Crystal & Space group & Functional & Remark & Result \\
\hline
Ga2Al4P3Sb3 & P-4m2 & r2SCAN & - & hole effective mass m$_h$* harmonically averaged over directions 0.222 mₑ \\
Mg3NbSbO8 & R3m & r2SCAN & doubtful & hole effective mass m$_h$* harmonically averaged over directions 1.455 mₑ \\
rhombohedral ZnGa$_4$As$_4$S & R3m & LDA & - & hole effective mass m$_h$* harmonically averaged over directions 0.102 mₑ \\
orthorhombic B$_4$PAs$_2$Sb & Pmm2 & r2SCAN & - & hole effective mass m$_h$* harmonically averaged over directions 0.229 mₑ \\
tetragonal ordered CaSe$_{0.8}$Te$_{0.2}$ & I4/m & PBEsol & - & hole effective mass m$_h$* harmonically averaged over directions 0.367 mₑ; polycrystalline shear modulus in the Voigt-Reuss-Hill approximation 32.28 GPa; Young's modulus (Voigt–Reuss–Hill average) 79.42 GPa; single-crystal elastic constant C11 104.1 GPa; single-crystal elastic constant C12 26.05 GPa \\
monoclinic MgAg$_2$SiSe$_2$S$_2$ & Pc & r2SCAN & - & hole effective mass m$_h$* harmonically averaged over directions 0.959 mₑ; polycrystalline shear modulus in the Voigt-Reuss-Hill approximation 15.91 GPa; Young's modulus (Voigt–Reuss–Hill average) 43.45 GPa; maximum phonon frequency at Γ (simulation cell) 512.2 cm-1; E$_{mix}$ (ref. MgAg$_2$SiSe$_4$ and MgAg$_2$SiS$_4$, both Pmn21) 4.062 meV per atom; Poisson's ratio (Voigt–Reuss–Hill average) 0.366 \\
rhombohedral BaSr$_2$H$_3$O$_3$Br$_3$ & R3 & r2SCAN & - & hole effective mass m$_h$* harmonically averaged over directions 1.139 mₑ; maximum phonon frequency at Γ (simulation cell) 3731 cm-1; E$_{mix}$ (ref. SrHOBr and BaHOBr, both P3m1) -2.476 meV per atom \\
rhombohedral ordered Cd$_{0.6}$Mg$_{0.4}$S$_{0.8}$Se$_{0.2}$ & R3m & SG4 & - & hole effective mass m$_h$* harmonically averaged over directions 0.399 mₑ \\
trigonal AgCaScF$_6$ & P3 & MVS & doubtful & hole effective mass m$_h$* harmonically averaged over directions 8.371 mₑ \\
trigonal LaRhPoO$_6$ & P312 & r2SCAN & doubtful & hole effective mass m$_h$* harmonically averaged over directions 2.084 mₑ \\
rhombohedral SnZrBr$_6$ & R-3 & PBEsol & - & hole effective mass m$_h$* harmonically averaged over directions 1.080 mₑ; polycrystalline shear modulus in the Voigt-Reuss-Hill approximation 10.67 GPa; Young's modulus (Voigt–Reuss–Hill average) 26.69 GPa; single-crystal elastic constant C11 30.47 GPa; single-crystal elastic constant C12 7.51 GPa \\
Ca4MgTe3S2 & Imm2 & LDA & - & hole effective mass m$_h$* harmonically averaged over directions 0.479 mₑ \\
trigonal Cs$_2$AgRhCl$_6$ & P-3m1 & PBEsol & - & hole effective mass m$_h$* harmonically averaged over directions 2.475 mₑ; polycrystalline shear modulus in the Voigt-Reuss-Hill approximation 4.95 GPa; Young's modulus (Voigt–Reuss–Hill average) 12.78 GPa; single-crystal elastic constant C11 24.95 GPa; single-crystal elastic constant C12 7.60 GPa \\
orthorhombic CsLiHgTe$_2$ & Cmme & rev-vdW-DF2 & doubtful & hole effective mass m$_h$* harmonically averaged over directions 1.103 mₑ \\
monoclinic ordered Pb$_2$TeBr$_{0.5}$Cl$_{1.5}$ & Cm & rVV10 & - & hole effective mass m$_h$* harmonically averaged over directions 0.872 mₑ; polycrystalline shear modulus in the Voigt-Reuss-Hill approximation 11.44 GPa; Young's modulus (Voigt–Reuss–Hill average) 29.71 GPa; maximum phonon frequency at Γ (simulation cell) 163.5 cm-1; E$_{mix}$ (ref. Pb$_2$TeBr$_2$ and Pb$_2$TeCl$_2$, both R-3m) 1.543 meV per atom; Poisson's ratio (Voigt–Reuss–Hill average) 0.298 \\
tetragonal ordered Rb$_{0.5}$K$_{0.5}$NaSe$_{0.75}$S$_{0.25}$ & I4mm & optB88-vdW & doubtful & hole effective mass m$_h$* harmonically averaged over directions 1.321 mₑ \\
monoclinic ordered In$_{0.25}$Al$_{0.5}$Ga$_{0.25}$As$_{0.5}$Sb$_{0.5}$ & Pm & HSE06 & - & hole effective mass m$_h$* harmonically averaged over directions 0.181 mₑ; E$_{mix}$ (ref. InGa$_3$As$_2$Sb$_2$ and InAl$_3$As$_2$Sb$_2$, both Pm) 1.982 meV per atom \\
monoclinic ordered In$_{0.8}$Al$_{0.2}$As$_{0.4}$Sb$_{0.6}$ & Cm & r²SCAN+rVV10 & doubtful: the gap is so narrow that the bands may be inverted & hole effective mass m$_h$* harmonically averaged over directions 0.060 mₑ \\
cubic Na$_2$PbZnF$_6$ & Fm-3m & PBEsol & - & hole effective mass m$_h$* harmonically averaged over directions 0.838 mₑ \\
LuScCu2O4 & P-3m1 & r2SCAN & doubtful: two programs disagree under PBEsol & hole effective mass m$_h$* harmonically averaged over directions 4.910 mₑ \\
monoclinic ordered Ga$_{0.5}$Al$_{0.25}$In$_{0.25}$As$_{0.75}$Sb$_{0.25}$ & Cm & HSE06 & - & hole effective mass m$_h$* harmonically averaged over directions 0.134 mₑ; E$_{mix}$ (ref. Ga$_2$Al$_2$As$_3$Sb and Ga$_2$In$_2$As$_3$Sb, both Fmm2) -0.981 meV per atom \\
BaCu2TiO3Se & P1 & rev-vdW-DF2 & - & hole effective mass m$_h$* harmonically averaged over directions 3.728 mₑ \\
K5H4F & Immm & LDA & - & hole effective mass m$_h$* harmonically averaged over directions 1.514 mₑ \\
BiSbTe2Cl2 & Pm & rVV10 & - & hole effective mass m$_h$* harmonically averaged over directions 0.673 mₑ; polycrystalline shear modulus in the Voigt-Reuss-Hill approximation 14.22 GPa; Young's modulus (Voigt–Reuss–Hill average) 36.35 GPa; Poisson's ratio (Voigt–Reuss–Hill average) 0.278 \\